Calculated properties

[GGA-PBEsol] polar orthorhombic (Pca21) ZrO2 with Sb on 18.8% of the cation sites and compensating vacancies on 4.69% of the O sites, stress-free, one quasi-random Zr26Sb6O61 cell, single domain, axis 1 the long one and 3 along the polarization as counted from fluorite (remark: not checked against measurements): d33,f piezo coefficient of a clamped thin film (c-axis direction) = -3.48 pm/V
[PBEsol on rescaled r2SCAN geometries] Cu (space group Fm-3m), pair of substitutional Cl and F atoms on the Cu sublattice, cell with 108 lattice sites, actual separation 2.83 Å, nominal site separation 3.57 Å, 4 mutual host neighbours (remark: the same calculation in r2SCAN missed its lab check on indium's pairs in Cu and Ag): pair binding energy (positive when binding is favorable) = 0.336 eV
[ωB97M-V/C-PCM//B3LYP-D4] aqueous cleavage of the Si-O bond of Si(OH)3-OH by HF with acetic acid, 3 more waters included explicitly, 1 mol dm⁻³ etchant with its components already associated, proceeds associatively (remark: this method missed its lab check; the change with temperature is unreliable): log10 of the pseudo-first-order Eyring rate constant per bond in s⁻¹ at 80 °C and 1 mol/L preassociated etchant = 3.1
[transition-state theory on r2SCAN+rVV10] a-HfO2 with a surface OH coverage of 6.7 per nm², reaction O-H* + HfCp(NMe2)3 → O-Hf(C5H5)(NMe2)2* + HNMe2 (HfCp(NMe2)3 = (cyclopentadienyl)tris(dimethylamido)hafnium) at a full inhibitor layer of benzenethiol (bound by PhSH + OH* → C6H5S* + H2O; 4.2 per nm²), less one molecule per cell,, 1.19 nm² surface unit cell, gas-phase pressure of 10 Pa (remark: not checked against measurements; a surface atom is drawn up, over an unknown barrier; from a constrained structure, not a true saddle; one patch of a glass that a learned potential made; the true top may be higher; with estimated vibrations): log10(r_net / s⁻¹) per site at 150 °C, competing reactions neglected = -7.9, log10(r_net / s⁻¹) per site at 250 °C, competing reactions neglected = -7.8, log10(r_net / s⁻¹) per site at 350 °C, competing reactions neglected = -7.7